Computed values

Formula	Symmetry	Theory	Result
La4O4SeS2	Amm2	r²SCAN	11 component of the elastic stiffness tensor in Voigt notation 143 GPa; 12 component of the elastic stiffness tensor in Voigt notation 49.6 GPa; 13 component of the elastic stiffness tensor in Voigt notation 50.4 GPa; 22 component of the elastic stiffness tensor in Voigt notation 176 GPa; 23 component of the elastic stiffness tensor in Voigt notation 61.4 GPa; 33 component of the elastic stiffness tensor in Voigt notation 121 GPa
Ca2Ni4Ge3Sb	P-4m2	r²SCAN	11 component of the elastic stiffness tensor in Voigt notation 162 GPa; 12 component of the elastic stiffness tensor in Voigt notation 53.9 GPa; 13 component of the elastic stiffness tensor in Voigt notation 84.7 GPa; 33 component of the elastic stiffness tensor in Voigt notation 151 GPa; 44 component of the elastic stiffness tensor in Voigt notation 41.5 GPa; 66 component of the elastic stiffness tensor in Voigt notation 33.4 GPa